Computed values

We ran DFT (r2SCAN) on an In atom (bonded to 4 O and 1 H; to 4 O without the defect; 1.96 Å from the defect) at interstitial H (charge -1; as H on metal; nearest metals In at 1.9 Å, In at 2.0 Å, In at 3.0 Å, Zn at 3.5 Å and Zn at 3.6 Å) in amorphous mixed oxide of indium, gallium and zinc in the atomic proportions 2:1:3 (remark: such values missed their lab check, which had only other elements; a learned potential made the glass; usually not the lowest form at this charge; includes a lasting rearrangement of the glass) and found that its nuclear quadrupole interaction constant C_Q(¹¹⁵In) is -174 MHz and its quadrupolar asymmetry parameter η_Q is 0.32.